Computed values

When Be2 S1 Te3 Zn2 (space group No. 8) is calculated with PBEsol, the hole conductivity effective mass (directional harmonic mean) is 0.265 m_0.
We ran PBE on Al1 In1 O3 (space group No. 155) (remark: doubtful) and found that its hole conductivity effective mass (directional harmonic mean) is 1.867 m_0.
When F2 Ge1 (space group No. 19) (uniaxial [001] strain of +4.5%, laterally clamped) is calculated with PBE, the hole conductivity effective mass (directional harmonic mean) is 2.282 m_0.
We ran PBEsol on Ge1 O8 Si3 (space group No. 12) (ε_[001] = +1%, uniaxial) and found that its hole conductivity effective mass (directional harmonic mean) is 1.274 m_0, its strain energy is 0.642 meV atom⁻¹ and its uniaxial stress (tension positive) is 2.668 GPa.
We ran r2SCAN on Al3 Ga2 In3 P8 (space group No. 8) (+1.5% biaxial (001) strain at constant perpendicular cell length) and found that its hole conductivity effective mass (directional harmonic mean) is 0.265 m_0, its strain energy is 5.759 meV atom⁻¹ and its average in-plane normal stress (+ tensile, − compressive) is 2.748 GPa.
We ran PBEsol on O6 Pb1 Sr2 Ti1 (space group No. 99) and found that its hole conductivity effective mass (directional harmonic mean) is 1.513 m_0.
We ran r2SCAN on Cd4 Mg2 S3 Se3 (space group No. 156) and found that its hole conductivity effective mass (directional harmonic mean) is 0.470 m_0.
When Mo2 S7 Se1 W2 (space group No. 156) (-2% equibiaxial strain in (0001)) is calculated with PBEsol, the hole conductivity effective mass (directional harmonic mean) is 0.992 m_0.
When thortveitite (Sc2Si2O7) is calculated with PBEsol (remark: doubtful), the hole conductivity effective mass (directional harmonic mean) is 3.106 m_0.
When SiGe (space group R-3m) is calculated with PBE, the hole conductivity effective mass (directional harmonic mean) is 0.086 m_0.
When Mg1 O6 Sn5 (space group No. 99) (+1.6% biaxial (001) strain at constant perpendicular cell length) is calculated with MS2, the hole conductivity effective mass (directional harmonic mean) is 1.556 m_0.
When Zn2SnGeO6 (space group R3) (+2% uniaxial strain along [0001], other dimensions held) is calculated with LDA, the hole conductivity effective mass (directional harmonic mean) is 2.207 m_0, the strain energy is 2.974 meV atom⁻¹ and the uniaxial stress (tension positive) is 4.824 GPa.
When MgSnS2 (space group P4/nmm) (at 6 GPa) is calculated with GLLB-SC, the hole conductivity effective mass (directional harmonic mean) is 0.726 m_0.
When 2H-AgInO2 (-3% biaxial (0001) strain at constant perpendicular cell length) is calculated with r2SCAN (remark: doubtful), the hole conductivity effective mass (directional harmonic mean) is 1.116 m_0.
When Ge1 N2 O1 Si1 (space group No. 8) (-1.5% biaxial (001) strain at constant perpendicular cell length) is calculated with LDA (remark: doubtful), the hole conductivity effective mass (directional harmonic mean) is 3.591 m_0.
When YIn2AlN4 (space group I-4m2) is calculated with r2SCAN (remark: doubtful), the hole conductivity effective mass (directional harmonic mean) is 1.155 m_0.